Calculated properties

We ran r²SCAN on the (110) surface plane of SrGe2O5 in No. 15 (O-terminated, with Sr beneath, from the bulk band edges) and found that its ionization potential is 7.75 eV.
When an Y-site vacancy in yttrium tantalum oxide YTa3O9 in No. 11 is calculated with r2SCAN with HSE06 band edges (remark: By its imaginary polar vibration the perfect crystal would distort at 0 K, and these numbers are for the undistorted form), the transition level above valence band (+1/-3) is 1.09 eV and the transition level below conduction band (+1/-3) is 3.80 eV.
We ran HSE06 on the (101) surface of MgCdSi2P4 in I-4 (ending in half a plane of P over Cd, from the bulk band edges) and found that its ionization potential is 5.51 eV.
We ran r2SCAN+U on the calcium nickel platinum oxide Ca2NiPtO6 in No. 12 and found that its sizes of spin moments (with spin-orbit coupling, Ni) is 1.57 μB, its sizes of spin moments (with spin-orbit coupling, Pt) is 0.35 μB, its sizes of spin moments (with spin-orbit coupling, O) is 0.11 μB and its net spin moment (with spin-orbit coupling) is 0.49 μB per formula unit.
We ran r²SCAN on the (310) surface plane of Mg4Ni intermetallic in No. 87 (Mg-terminated, with Mg beneath) and found that its tensile surface stress averaged over directions is 1.1 N/m.
We ran r2SCAN+rVV10 on paired S-on-Se and Se-on-S antisites in GeSeS in No. 14 (charge: 0) and found that its energy to exchange two nearby atoms is 0.05 eV.
When the (10-11) surface plane of 1T-GeI2 (I-terminated, with Ge beneath) is calculated with r2SCAN+rVV10, the outer atoms move out from slab middle (I) is -0.01 Å.
We ran r²SCAN on the (100) surface of Zr(SO4)2 in Pnma (ending in O (out of 3 O) over O, O, half a plane of S, 2 O (out of 3 O) and S, from the bulk band edges) and found that its electron affinity is 5.53 eV.
We ran r2SCAN with HSE06 band edges on Al on the Mg site in Mg3TeO6 in No. 146 (site 3a at 0 0 0, in the growth that favours it most) (remark: further charges may be stable) and found that its formation energy with Fermi level at valence band top (charge +1) is -2.51 eV and its formation energy with Fermi level at valence band top (charge -1) is 6.34 eV.
We ran r²SCAN on the (010) surface plane of La2Mg4PtAg intermetallic in No. 38 (La2Mg4PtAg-terminated, with La2Mg4PtAg beneath) and found that its surface energy is 0.98 J/m².
When the (110) surface of LiZnPO4·H2O in Pna21 (ending in half a plane of Li2H4 over O, from the bulk band edges) is calculated with r²SCAN, the electron affinity is 2.18 eV.
We ran r²SCAN on F in an interstitial position next to Mg on the Si site in low quartz (SiO2) (remark: Mg_Si–F_i(+2) can rearrange into a lower defect; the host may rearrange around Mg_Si–F_i(+2); Mg_Si–F_i can rearrange into a lower defect; the host may rearrange around Mg_Si(+1); a lower state of Mg_Si(+1) may be missing; F_i(+1) can rearrange into a lower defect; F_i can rearrange into a lower defect) and found that its binding energy (positive if they attract) (Mg_Si(+1) + F_i(+1) → Mg_Si–F_i(+2)) is 1.04 eV.
We ran r2SCAN with HSE06 band edges on La on the Ca site in CaAl2O4-II (site 4e at 0.0 0.21 0.13) (remark: further charges may be stable) and found that its unpaired electrons (charge +1) is 0.00 and its unpaired electrons (charge 0) is 1.
We ran r²SCAN on an O-site vacancy next to F on the O site in zinc oxide ZnO and found that its lowest energy found relative to the nearest pair (charge +3, 4.56 Å apart) is -0.23 eV.
We ran r²SCAN on the (001) surface plane of monoclinic Ba2BiSbO6 (terminated by half a layer of Bi, with O beneath, from the bulk band edges) and found that its electron affinity is 1.20 eV.
We ran r²SCAN on the (10-14) surface plane of rhombohedral LaCuO3 (O-terminated, with LaCuO beneath, from the bulk band edges) and found that its ionization potential is 6.11 eV.